DFT results

non-crystalline SiO2 with 4.1 surface OH groups per square nanometer, reaction O-H* + AsH3 → O-AsH2* + H2, 10 Pa gas pressure, 1.45 nm² cell / transition-state theory on optB88-vdW//r2SCAN+rVV10 (remark: r2SCAN+rVV10 missed its lab check on sticking probabilities; one patch of a glass that a learned potential made; the slab has a lower form; with estimated vibrations) / Arrhenius activation energy of the reaction from the adsorbed state (250 °C) 2.46 eV / log10 of the rate constant of the reaction from the adsorbed state in s⁻¹ (250 °C) -11.7 / log10 of the reverse rate constant in s⁻¹ (250 °C) -5.0 / log10 of the reaction probability per collision (250 °C) -22.7